Calculated properties

With LAK on r2SCAN geometries, we obtain for an O atom (bonded to 1 In, 1 Ga and 2 Zn; 2.25 Å from the defect) at interstitial H (charge -1; as H on metal; nearest metals Zn at 1.6 Å, Ga at 2.0 Å, Zn at 2.2 Å, Zn at 2.8 Å and Ga at 2.9 Å) in InGaZnO4 (amorphous, quench rate = 3 K/ps) (remark: such values missed their lab check; a learned potential made the glass; usually not the lowest form at this charge; the sign means little, as η is near 1) a quadrupole coupling C_Q of ¹⁷O of -1.46 MHz.